DFT results

[PET-OMat-S (machine-learned potential)] Li3Bi (space group P63/mmc), -0.8% uniaxial strain along [0001]: total energy per atom referenced to zero strain = 0.275 meV atom⁻¹, uniaxial normal stress (compression negative) = -0.538 GPa
[PET-OMat-S+D3(BJ) (machine-learned potential)] ordered CdTe0.75S0.25 (space group Cm, #8): formation enthalpy = -0.41 eV per atom